1. monoclinic HfO<sub>2</sub> (P2<sub>1</sub>/c, No. 14), nitrogen substitutional on oxygen adjacent to an yttrium substitutional on hafnium (N<sub>O</sub>–Y<sub>Hf</sub>), charge -1, spin 1/2, on the O site with 4 Hf at a mean 2.20 Å, about C1 symmetry, nucleus: Y with 6 O at 2.14 to 2.32 Å and 1 N at 2.45 Å, part of the defect, 2.45 Å from the atom with the most spin: PBEsol on HSE06 geometries (remark: this charge is never the stable one; the isotropic part lacks core polarization) ⁸⁹Y isotropic hyperfine coupling constant -9.61 MHz, anisotropic ⁸⁹Y hyperfine parameter b (A∥ = a + 2b) -5.78 MHz
2. corundum (Al<sub>2</sub>O<sub>3</sub>), yttrium substitutional on aluminum adjacent to hydrogen at an interstitial site (Y<sub>Al</sub>–H<sub>i</sub>), charge 0, spin 1/2, about C1 symmetry, nucleus: Y with 6 O at 2.06 to 2.29 Å, part of the defect, 2.78 Å from the atom with the most spin: r2SCAN on HSE06 geometries (remark: this charge is never the stable one; the isotropic part lacks core polarization) ⁸⁹Y isotropic hyperfine coupling constant 2.31 MHz, anisotropic ⁸⁹Y hyperfine parameter b (A∥ = a + 2b) 0.09 MHz